RPBE-D3//r²SCAN+rVV10 gives HfCl₄ on hydroxyl-covered wurtzite ZnO (101̄0) with μ1-OH, bridging OH and H₂O densities of 3.0, 3.0 and 3.0 nm⁻², respectively (coverage 0.75 per nm², intact) (remark: not checked against measurements; a bond of the surface opens) an adsorption energy, negative when adsorption is favourable of -1.70 eV. rev-vdW-DF2//r²SCAN+rVV10 predicts that HexSH adsorbed on hydroxylated α-Al2O3(0001), with 15.3 bridging OH per nm² (coverage 0.73 per nm², intact) (remark: not checked against measurements) has an adsorption energy, negative when adsorption is favourable of -0.73 eV. RPBE-D3//r²SCAN+rVV10 gives MeCHO adsorbed on bare Cu2O(111) (coverage 0.81 per nm², intact) (remark: distant slab atoms move, so it may depend on the cell's size; the surface is metastable, as it has a lower form) an adsorption energy, negative when adsorption is favourable of -0.94 eV. rev-vdW-DF2 gives cyclic CH₂CH₂CH₂CHCH adsorbed on Al-terminated RuAl(100) (remark: this method missed its lab check) a surface binding energy of the adsorbate, Eb (negative if bound) of -1.04 eV and a formation energy with CH₄(g) and H₂(g) as reference states of 3.76 eV. ωB97M-V//r²SCAN+rVV10 gives CF₃COOH on the Si(100)-(2×1):H surface, one H on every dimer atom (coverage 0.85 per nm², intact) (remark: not checked against measurements; at best metastable, as a reacted form is lower in r2SCAN+rVV10) an adsorption energy, negative when adsorption is favourable of -0.37 eV. r²SCAN+rVV10 gives pyridine adsorbed on hydroxylated monoclinic HfO2(001), with 7.6 bridging OH per nm² (coverage 0.95 per nm², intact) (remark: not checked against measurements) an adsorption energy, negative when adsorption is favourable of -1.13 eV. CCSD(T)-corrected RPA+rSE//r²SCAN+rVV10 predicts that MeNH2 adsorbed on α-cristobalite SiO2(101) with 2.4 OSiMe3 and 2.4 OH per nm² (coverage 0.61 per nm², intact) (remark: not checked against measurements; distant slab atoms move, so it may depend on the cell's size; one of several forms of this termination) has an adsorption energy, negative when adsorption is favourable of -0.74 eV. ωB97M-V//r²SCAN+rVV10 predicts that SF₆ adsorbed on hydroxylated hexagonal La₂O₃(0001) with 10.0 OH per nm² (coverage 0.83 per nm², intact) (remark: not checked against measurements; one of several forms of this termination; the surface is metastable, as it has a lower form; at best metastable, as a reacted form is lower in r2SCAN+rVV10) has an adsorption energy, negative when adsorption is favourable of -0.35 eV.